{"formula": "reaction Hf(CH3O)(MeCp)2(NH3)* → Hf(CH3O)(MeCp)2(NH2)* + H* on Hf/N-terminated HfN(100)", "xc": "optB88-vdW//rev-vdW-DF2", "remark": "this method puts whole depositions too far uphill", "energy change of the surface reaction, each species adsorbed on its own [eV]": -1.83}
{"formula": "NH₂/NH-terminated a-Si₃N₄, reconstructed, then dosed with HF at 6.9 nm⁻²", "case": "recoil ejection of SiF2(NH2)(NH3) from the surface, kick along the outward normal to the group fragment of 1 Si, 2 F, 2 N and 5 H as a whole, which has 1 Si-N bond to the surface and whose Si lies 1.24 Å below the highest atom, 1.16 nm² cell at 0 K, one trajectory after a recoil of 7.98 eV, the departing fragment being the kicked atoms with any ligands that hung on them, less any that have broken away", "xc": "r2SCAN molecular dynamics", "remark": "may be off, as the trajectory didn't conserve energy well; a learned potential made the glass", "decelerating force on the departing fragment at 13.3 fs [eV/Å]": 4.19, "decelerating force on the departing fragment at 29.8 fs [eV/Å]": 4.17, "decelerating force on the departing fragment at 49.3 fs [eV/Å]": 3.83, "decelerating force on the departing fragment at 79.3 fs [eV/Å]": 2.43, "decelerating force on the departing fragment at 147.06 fs [eV/Å]": 0.18, "decelerating force on the departing fragment at 243.02 fs [eV/Å]": 0.14}
{"formula": "Mo(C₆H₆)₂/H₂O thermal ALD process for Mo on Mo(111)", "case": "doses: 10 Pa for 2 s then 100 Pa for 10 s, with 5 s purges", "xc": "a mean-field microkinetic model on r2SCAN+rVV10//rev-vdW-DF2 (worse than guessing on published processes)", "remark": "this model missed its lab check; the model has no sink for the precursor's carbon, so any that stays limits growth; saturation is unsure, as dense layers rebuild the surface; self-limited growth, with solid MoO2 favoured", "net growth per cycle (GPC) of Mo at 200 °C [atoms/nm²]": 0.28, "net growth per cycle (GPC) of Mo at 300 °C [atoms/nm²]": 1.6}
{"formula": "unsupported (111) nanosheet comprising 6 cationic layers of orthorhombic Pca21-Hf₀.₅Zr₀.₅O₂", "case": "polar axis c, Hf and Zr in alternate planes, with 1 × (OH⁻ added on the positive face and H⁺ added on the negative face), doped with 2 N for O and 1 O vacancy per 45 Å² cell, dopants in the outermost cation layer at the polarization's negative face", "xc": "LDA on r2SCAN+rVV10 geometries", "remark": "not checked against measurements; includes a lasting rearrangement of the host", "nitrogen incorporation energy with uptake of NH₃ and release of H₂O [eV per N]": 2.421}
{"formula": "Sb incorporated in place of trivalent Si (bonded to three Si) near the interface of the Al₂O₃/Si(001) stack", "case": "depth 0.9 Å in the Si, upper (001) face against Al₂O₃, interface 1", "xc": "r2SCAN", "remark": "one site in one model; shallow levels aren't counted", "single stable charge state over the full range of EF in the Si gap [e]": 0.00}
{"formula": "monoclinic ZrO₂", "sg": "No. 14", "case": "N_O-Nb_Zr pair, charge +1, spin 1/2, on the O site with 3 Zr at a mean 2.09 Å, about C1 symmetry, nucleus: O with 3 Zr at 2.03 to 2.18 Å, 2.81 Å from the atom with the most spin", "xc": "DD-PBE0 on HSE06 geometries", "remark": "this charge is never the stable one", "isotropic part of the ¹⁷O hyperfine tensor [MHz]": -8.74, "anisotropic ¹⁷O hyperfine coupling constant b (A∥ = a + 2b) [MHz]": -5.03, "¹⁷O quadrupolar coupling constant CQ [MHz]": -0.80, "atomic spin population (Voronoi partitioning) [electrons]": 0.029}
{"formula": "orthorhombic ZrSi₂", "sg": "No. 63", "case": "Sb hopping between interstitial positions, unit cell chosen so that c < a < b", "xc": "r2SCAN", "Bader charge on Sb at the saddle point [e]": -0.31, "m_Sb at the TS [μB]": 0, "V_rel (saddle point) [Å³]": 27.8, "minimum Sb-Zr distance at the transition state [angstrom]": 2.71, "minimum Sb-Si distance at the transition state [angstrom]": 2.83}
{"formula": "gaseous GeH2", "case": "name: germylene", "xc": "binary-encounter-Bethe (BEB) theory on G0W0 levels//ωB97X-D3(BJ)", "remark": "not checked against measurements", "total electron-impact ionization cross section at 70 eV [Å²]": 4.99, "total electron-impact ionization cross section at 100 eV [Å²]": 4.48, "total electron-impact ionization cross section at 200 eV [Å²]": 3.18, "total electron-impact ionization cross section at 500 eV [Å²]": 1.71, "total electron-impact ionization cross section at 1000 eV [Å²]": 0.998}
{"formula": "a-In-Ga-O (cation ratio In:Ga = 3:1)", "case": "O atom (bonded to 1 In and 2 Ga; 3.74 Å from the defect) at interstitial H (charge +1; as a hydroxyl; nearest metals Ga at 2.2 Å, In at 2.6 Å, In at 3.0 Å, Ga at 3.1 Å and In at 3.2 Å)", "xc": "HSE06 on r2SCAN geometries", "remark": "such values missed their lab check; a learned potential made the glass", "¹⁷O QCC (C_Q) [MHz]": 4.95}
{"formula": "a-In-Zn-O (cation ratio In:Zn = 1:3)", "case": "O atom (neighbours Zn at 1.91 Å (which has 4 O), Zn at 1.93 Å (4 O), In at 2.08 Å (4 O); 2.58 Å from the defect) at an O vacancy holding two H (charge 0; as two H on metals; the missing O was bonded to 3 In and 1 Zn; nearest metals In at 1.7 Å, Zn at 2.3 Å, In at 2.4 Å, In at 2.7 Å and In at 3.6 Å)", "xc": "r2SCAN", "remark": "such values missed their lab check; a learned potential made the glass; the sign means little, as η is near 1", "¹⁷O QCC (C_Q) [MHz]": 5.14, "quadrupolar asymmetry": 0.89}
{"formula": "hydroxylated rutile SnO2(110), with 4.7 terminal OH and 4.7 bridging OH per nm²", "case": "ordered monolayer of the silanetriol C8H20O3Si (O-H* + R-Si(OH)3 → O-Si(OH)2R* + H2O, R = octyl), 4.66 × 10¹⁴ molecules/cm², 2 per cell", "xc": "optB88-vdW on rev-vdW-DF2 geometries", "remark": "this kind of calculation missed its lab check; sensitive to the slab's thickness; such changes were mostly too negative; the silanes aren't cross-linked", "coating-induced vacuum level shift without band bending [eV]": -0.04}
{"formula": "transition state of the gas-phase silylation Cu(iPr-amd) + SiH2Cl2 → Cu(SiHCl2) + HiPr-amd", "case": "singlet path; HiPr-amd: N,N'-diisopropylacetamidine, iPr-amd: N,N'-diisopropylacetamidinate", "xc": "ωB97X-D3(BJ)", "interatomic distance R(Cu-N) of the cleaving bond [angstrom]": 1.88, "Mayer bond order for the Cu-N bond being cleaved": 0.72, "interatomic distance R(H-Si) of the cleaving bond [angstrom]": 1.69, "Mayer bond order for the H-Si bond being cleaved": 0.74, "length of the forming Cu–Si bond [angstrom]": 2.66, "BO_Mayer(Cu–Si) of the forming bond": 0.17}